Compound; Space group; System; Theory; Remark; Result
W2ZrPd4Ge2Si2; Immm; -; PBEsol; -; density of states within about 0.4 eV of the Fermi level 0.581 states/eV per atom
Zr2CoNiSi2; C2/m; ε_[100] = +0.75%, uniaxial; PET-OMat-S (machine-learned potential); -; "energy relative to the unstrained cell 0.547 meV/atom; uniaxial stress, positive in tension 1.647 GPa"
ZrNbF6; Fm-3m; -; r²SCAN; -; "density 3.447 g/cm³; lattice constant a 8.313 Å"
In3BP4; R3m; -; LDA; doubtful: it includes the strain energy of another functional's geometry; energy of formation 0.1 eV per atom
Ag2CaCl4; C2/m; with the lattice vectors of Ag2CaBr4; GFN1-xTB (tight binding); -; calculated band gap 2.7 eV
MgNb2S4; Imm2; at a pressure of 4 GPa; B3PW91; -; calculated smallest direct gap 1.499 eV
Pb2Cr3As2O2; I-4m2; -1% biaxial strain in the (001) plane; TM; -; net moment 0.4 μB per atom
Pt7Ni5; Pmm2; -; PBEsol; -; calculated band gap 0.0 eV
ScAgLi2; Fm-3m; -; WC; -; "density of states within about 0.2 eV of the Fermi level 1.305 states/eV per atom; mean Fermi velocity 2.602 10⁵ m/s"
CrRhNi2; F222; (001)-plane biaxial strain: +2.4%; LDA; -; net moment 0.0 μB per atom
Cr3Fe5; Cmmm; -; MEAM (force field); without LO-TO splitting; top optical phonon 234 cm⁻¹
Pb5SnSe6; P-3m1; +3% uniaxial strain along [0001], other dimensions held; GFN1-xTB (tight binding); -; "energy relative to the unstrained cell 8.569 meV/atom; uniaxial stress, positive in tension 3.584 GPa"
CdSnBi2; P4/mmm; -; PET-OMat-S (machine-learned potential); -; energy of formation 0.1 eV per atom
PbVS3; Cmc21; -; SevenNet-0 (machine-learned potential); without LO-TO splitting; top optical phonon 426 cm⁻¹
Ag3BiGa2Se6; I-4; -; r²SCAN; -; volume 27 Å³ per atom
rhombohedral Gd6UO12; -; -; PBEsol; -; energy of formation -3.5 eV per atom
AuAg4; I4/mmm; -; PBEsol; -; bulk modulus 130 GPa
Rb4HfSe4; I-42m; +2.25% equibiaxial strain in (001), other strain components zero; HSE06; -; "mean distance to the nearest neighbour 2.899 Å; shortest distance from Hf to its first shell of neighbours 2.522 Å; longest distance from Hf to its first shell of neighbours 2.522 Å"
PdHgIn4; P4/mmm; on the lattice of PdZnIn4; vdW-DF3-opt2; -; calculated band gap 0.0 eV
GeC (germanium carbide); P3m1; -; PBEsol; doubtful: the result may have an error that comes from the set-up or the analysis; mean electron mass 0.48 electron masses
Mg3CdO4; R-3m; -; r²SCAN; -; calculated smallest direct gap 2.869 eV
RbNa2Bi; Cmcm; -; vdW-DF-cx; -; calculated band gap 0.0 eV
WAlO4; Immm; at a pressure of 15 GPa; PBEsol; doubtful: the cells may differ in a second way, such as a distortion that only some of them made, so their differences needn't come from the stated change; density of states within about 0.4 eV of the Fermi level 0.484 states/eV per atom
PbCd2ZnSe4; Cm; -; PBEsol; -; volume 28 Å³ per atom
CsPbBr3 (caesium lead bromide); I4/mcm; -; r²SCAN; -; calculated smallest direct gap 2.127 eV
C6H14N4O6; P21/c; -; LDA; -; calculated band gap 3.0 eV
SrLa3Mg4; I4/mmm; -; PBEsol; -; "density of states within about 0.4 eV of the Fermi level 1.028 states/eV per atom; energy relative to the P4/mmm order -4.775 meV/atom"
TaWRhNi5; Amm2; -; r²SCAN; -; density of states within about 0.2 eV of the Fermi level 0.622 states/eV per atom
TeSe3O; P1; -; DD-r2SCANH; -; calculated band gap 1.6 eV
Zr2W3Cr; R-3m; -; WC; -; density of states within about 0.2 eV of the Fermi level 0.522 states/eV per atom
Ta2Ni12Si7; P-3; -; MACE-MPA-0 (machine-learned potential); -; "elastic constant C44 101.6 GPa; Poisson's ratio (Hill average) 0.331; longitudinal speed of sound in a polycrystal 5.739 km/s; transverse speed of sound in a polycrystal 2.883 km/s; elastic Debye temperature 419.9 K"
Ni2Se3; Cmcm; -; r²SCAN; doubtful: it includes the strain energy of another functional's geometry; energy of formation -0.3 eV per atom